DFT results

crystal & system & functional & remark & adsorption energy before reaction (negative if bound) [eV] \\
\hline
Si(111), with one H on each top Si atom & etch step (*Si)SiCl3 + Cl(g) → *Si• + SiCl4(g) (Cl• breaking the last Si-Si back bond; once the site has reacted with 2 HCl), 1.15 nm² cell & HSE06-D3(BJ)//r2SCAN+rVV10 & not checked against measurements; its electronic state is in doubt; without the halogen atom's spin-orbit coupling & -0.20 \\